With GAM, we obtain for Ga_Zn⁰ (4-fold site) in Ca2 Ga4 Si1 Zn3 [P-4m2] (30-atom simulation cell, with respect to the elemental phases) (remark: doubtful: it includes the strain energy of another functional's geometry) a defect formation energy of -0.2 eV.